DFT results

## HfNH (space group F4̄3m)
r²SCAN results
per-axis rms displacement of Hf atoms from equilibrium at 0 K: 0.028 Å
per-axis rms displacement of N atoms from equilibrium at 0 K: 0.051 Å
per-axis rms displacement of H atoms from equilibrium at 0 K: 0.121 Å

## W₃Ca₂O₈ (space group Cm)
r2SCAN+U results
average second-order on-site IFC of Ca atoms: 143 N/m
average second-order on-site IFC of W atoms: 600 N/m
average second-order on-site IFC of O atoms: 230 N/m